Simulation summary

LAK ΔSCF on r²SCAN geometries gives a random atom in InGaZnO4 quenched into the amorphous state at 270 K ps⁻¹ (defectless) (remark: not checked against measurements; a learned potential made the glass) a site-averaged O 1s CLS (64 sites, site BE minus mean O BE in the defect-free film) of 0.04 eV, a shift in O 1s core-electron binding energy (ΔCEBE) from the O average of the film without defects, minimum of 64 sites of -1.12 eV, a highest O 1s core-level shift among 64 sites, relative to the mean O 1s binding energy of the defect-free film of 1.18 eV, a site-to-site variation (1σ) in the O 1s core-level shift across 64 sites of 0.45 eV, a ΔEB(O 1s) averaged over the 3 sites with a first coordination shell of 2 Ga and 1 Zn, measured from the mean O value in the film without defects of 0.29 eV and a mean O 1s core-level binding-energy shift over the 4 sites bonded to 3 Ga (relative to the O mean in the defect-free film) of 0.42 eV.

transition-state theory on r²SCAN+rVV10 predicts that the ligand transfer F* + SiCl4 → Cl* + SiFCl3, which hands Cl to the added Al atom (originally bonded to 5 F; already with 1 Cl in place of as many F) on α-AlF3(01-12) with one extra AlF3 formula unit (1.92 nm² surface cell) (remark: this method missed its lab check on barriers; a lower path may exist; the barrier may be largely the molecule's release from another site) has a log10 of the rate of passing over the activation barrier in s⁻¹ per available site, gas reactant at 1 Torr, 150 °C of -6.3, a log10 of the rate of passing over the activation barrier in s⁻¹ per available site, gas reactant at 1 Torr, 250 °C of -4.8, a log10 of the rate of passing over the activation barrier in s⁻¹ per available site, gas reactant at 1 Torr, 350 °C of -3.7, a log10 of the kinetic constant in s⁻¹ for the adsorbed molecule passing over the barrier at 150 °C of -1.9, a log10 of the kinetic constant in s⁻¹ for the adsorbed molecule passing over the barrier at 250 °C of 0.9 and a log10 of the kinetic constant in s⁻¹ for the adsorbed molecule passing over the barrier at 350 °C of 2.8.

ωB97M-V//ωB97X-D3(BJ) gives the reaction Zn(C2H5)2(g) + SiHCl3(g) → Zn(SiCl3)(C2H5)(g) + C2H6(g) (remark: not checked against measurements) an enthalpy of reaction at 298 K of -57.2 kJ/mol, a ΔrG(100 °C, 1 bar) of -52.5 kJ/mol, a ΔrG(200 °C, 1 bar) of -50.5 kJ/mol, a ΔrG(300 °C, 1 bar) of -48.4 kJ/mol and a ΔrG(400 °C, 1 bar) of -46.2 kJ/mol.

PBEsol on HSE06 geometries predicts that interstitial C in diamond cubic Si [Fd-3m] (charge -1, spin 1/2, about Cs symmetry, nucleus: Si with 1 C at 1.76 Å and 2 Si at 2.28 Å, with the most spin) (remark: the isotropic part lacks core polarization) has an isotropic part of the ²⁹Si hyperfine tensor of -81.2 MHz and an anisotropic ²⁹Si hyperfine constant b (A∥ = a + 2b) of -29.8 MHz.

DFT (r2SCAN) predicts that Zr-site Si in HfZrO4 (HZO) [P21] (atomically ordered alloy) has a shortest Si–O separation, defect charge 0 of 1.74 angstrom, an off-center displacement of Si (charge state 0) of 0.26 angstrom, a shortest Si–O separation, defect charge -1 of 1.69 angstrom, an off-center displacement of Si (charge state -1) of 0.58 angstrom, a shortest Si–O separation, defect charge -2 of 1.76 angstrom and an off-center displacement of Si (charge state -2) of 0.49 angstrom.

r²SCAN+rVV10 gives the reaction CH3* + H* → CH4(g) (recombinative desorption) at two neighbouring top atoms (N-CH3 and N-H) on otherwise H-covered GaN(000-1) (H on three top atoms in four, 1.05 nm² cell) (remark: the saddle covers only part of the step) a R(C-H) in the transition-state geometry, new bond of 1.30 angstrom, a TS bond length of the N–C bond that is cleaved of 4.14 angstrom, a TS bond length of the N–H bond that is cleaved of 1.29 angstrom and a lower bound on the magnitude of the imaginary frequency at the transition state of 1454 1/cm.

rev-vdW-DF2 gives an ordered monolayer of the phosphonic acid C8H19O3P (R-PO(OH)2 → RPO3* + H2, R = octyl) on bare Cu(100) (5.26 molecules per nm², 2 per cell) a number of gauche dihedrals in the tail chains of 0 per cell, an average number of bonds between adsorbate and surface, Nb of 4.5 per molecule and a mean molecule–substrate oxygen–copper bond distance of 2.02 angstrom.

hybrid DFT (HSE06) predicts that an In dangling bond (backed by two As and one O) near the interface of HfO2 on In-terminated InAs(001) (0.3 Å into the InAs from interface 1, the upper cation-terminated (001) face of InAs against HfO2, total charge 0, reaction: In-H → bare In + H in a nearby bond) (remark: one path at one site in one model; the bonds that change differ from those named; not checked against measurements) has an activation barrier in the forward direction of 1.40 eV, an activation energy of the reverse reaction of 0.23 eV and a reaction energy, ΔE of 1.18 eV.